## ordered ReS₀.₅Se₁.₅ (P3m1)
DFT (LDA) results
electronic density of states near the Fermi level (within about 0.2 eV): 0.724 states/eV per atom